We ran r2SCAN+U+rVV10 on Cu2Si2O5 (I212121) and found that its density is 3.14 g/cm³.
When Zr5AgHg2 (P4_2/mcm) is calculated with r²SCAN, the density is 9.49 g/cm³, the decomposition energy ΔE_d (compound minus competing phases) is 45 meV/atom, the cohesive energy (E_coh) is 4.18 eV/atom and the electronic density of states at the Fermi level N(E_F) is 0.79 per eV per atom.
We ran r²SCAN on Ba13Au14Bi14 (R-3m) and found that its density is 9.19 g/cm³, its decomposition energy ΔE_d (compound minus competing phases) is 13 meV/atom, its cohesive energy (E_coh) is 3.47 eV/atom and its electronic density of states at the Fermi level N(E_F) is 0.08 per eV per atom.
When zinc antimony nitride (Imm2) is calculated with r2SCAN+rVV10, the density is 6.36 g/cm³ and the cohesive energy (E_coh) is 3.42 eV/atom.
When NiCu35Ge4 (Pmm2) is calculated with GGA-PBEsol, the density is 9.16 g/cm³, the decomposition energy ΔE_d (compound minus competing phases) is 22 meV/atom and the electronic density of states at the Fermi level N(E_F) is 0.31 per eV per atom.
We ran r²SCAN on Ag2HgGeSe2S2 (Pc) and found that its density is 5.97 g/cm³, its decomposition energy ΔE_d (compound minus competing phases) is 9 meV/atom and its cohesive energy (E_coh) is 2.89 eV/atom.
When Pr4Th6H6Se15 (P-6) is calculated with r²SCAN, the density is 7.57 g/cm³ and the decomposition energy ΔE_d (compound minus competing phases) is -14 meV/atom.
We ran r²SCAN on CuZr2N3 (R-3m) and found that its density is 6.03 g/cm³, its decomposition energy ΔE_d (compound minus competing phases) is 36 meV/atom and its cohesive energy (E_coh) is 6.31 eV/atom.
We ran r²SCAN on Ho6Ni13Ga3 (P-3m1) and found that its density is 10.04 g/cm³, its decomposition energy ΔE_d (compound minus competing phases) is 47 meV/atom and its electronic density of states at the Fermi level N(E_F) is 0.69 per eV per atom.
When Ca2PbSnSi2O10 (P2_1/c) is calculated with r²SCAN, the density is 5.12 g/cm³, the decomposition energy ΔE_d (compound minus competing phases) is 14 meV/atom and the cohesive energy (E_coh) is 5.57 eV/atom.
When Ba3Sr3RhSb2 (P-62m) is calculated with r²SCAN, the density is 4.95 g/cm³, the decomposition energy ΔE_d (compound minus competing phases) is 42 meV/atom, the cohesive energy (E_coh) is 3.24 eV/atom and the electronic density of states at the Fermi level N(E_F) is 0.06 per eV per atom.
We ran r²SCAN on PbAl2S3 (P-3m1) and found that its density is 4.25 g/cm³, its cohesive energy (E_coh) is 4.13 eV/atom and its electronic density of states at the Fermi level N(E_F) is 0.06 per eV per atom.
When AlTiO3F (P4_2/m) is calculated with r²SCAN, the density is 3.97 g/cm³, the decomposition energy ΔE_d (compound minus competing phases) is 58 meV/atom and the cohesive energy (E_coh) is 6.33 eV/atom.
We ran r²SCAN on Pb2Sc4Ta3N6 (R3m) and found that its density is 9.70 g/cm³, its decomposition energy ΔE_d (compound minus competing phases) is 144 meV/atom, its cohesive energy (E_coh) is 6.40 eV/atom and its electronic density of states at the Fermi level N(E_F) is 0.22 per eV per atom.
We ran r2SCAN+U on magnesium wolframate (Cmcm) and found that its density is 5.70 g/cm³ and its decomposition energy ΔE_d (compound minus competing phases) is 69 meV/atom. In experiments on MgWO4 (P2/c), the density is 6841 kg/m³.
We ran GGA-PBEsol on CsSc3HfGeN3 (Cmcm) and found that its density is 5.81 g/cm³, its decomposition energy ΔE_d (compound minus competing phases) is 162 meV/atom and its electronic density of states at the Fermi level N(E_F) is 0.39 per eV per atom.